DFT results

## cubic gallium nitride (110) with a cubic lithium telluride (110) overlayer
r2SCAN+rVV10 results
ideal work of separation: 1.37 J/m2
shortest nearest-neighbor distance across the interface: 2.00 Å
interface dipole barrier: -0.279 eV

## cubic silicon (100) with an orthorhombic dicalcium stannide (001) overlayer
r2SCAN+rVV10 results
ideal work of separation: 1.84 J/m2
shortest nearest-neighbor distance across the interface: 2.62 Å
interface dipole barrier: -1.79 eV

## rhombohedral indium fluoride (0001) with a fcc nickel (111) overlayer
r2SCAN+rVV10 results
remark: this method failed a lab check: work of separation
ideal work of separation: 0.924 J/m2

## I41/amd MoB(001) on P63mc AlN(10-10)
r2SCAN+rVV10 results
remark: this method failed a lab check: work of separation
ideal work of separation: 2.21 J/m2